Task: estimate the HSE06 on r2SCAN geometries result for a Ga atom (with a share of the trapped electrons; neighbours O at 1.86, 1.86 and 1.88 Å; nearest metal Zn at 2.45 Å; 1.96 Å from the defect) at an O vacancy (charge 0; the missing O was bonded to 1 In, 1 Ga and 1 Zn; nearest metals Zn at 1.3 Å, Ga at 2.0 Å, In at 2.4 Å, Ga at 3.2 Å and Ga at 3.5 Å) in a-InGaZnO4 (cooling rate 270 K/ps) (remark: such values missed their lab check; a learned potential made the glass; the sign means little, as η is near 1).
Answer: quadrupole coupling C_Q of ⁷¹Ga -8.1 MHz and field-gradient asymmetry η 0.94